Computed values

Formula  Space group  Functional  Result
PaMnO3  R-3c  r2SCAN+U  theoretical electronic band gap 0.0 eV
Pd9TiHf2  P4/mmm  r²SCAN  Vzz(Ti) 1.72 ×10²¹ V/m²; asymmetry parameter of the electric field gradient at Ti 0.00; absolute value of the nuclear quadrupole coupling constant of titanium 10.3 MHz; highest ν_NQR(Ti) 2.21 MHz